Simulation summary

transition-state theory on r2SCAN+rVV10 (no better than guessing on published processes) predicts that the initial uptake of MoOF4 with no inhibitor on bare Mo(110) compared with AlN(0001) terminated on its top Al atoms by NH2 (three sites in four) and NH3 (one site in four) (precursor at 10 Pa) (remark: this method missed its lab check on sticking probabilities; first steps on ideal surfaces, not a film's selectivity; this approach missed its lab check on selectivity; uptake on AlN may be too low; uptake on Mo(110) may be too high) has a log10(R_Mo(110)/R_AlN) for uptake at 250 °C of 1.4, a log10(R_Mo(110)/R_AlN) for uptake at 400 °C of 1.9 and a log10(R_Mo(110)/R_AlN) for uptake at 550 °C of 2.2.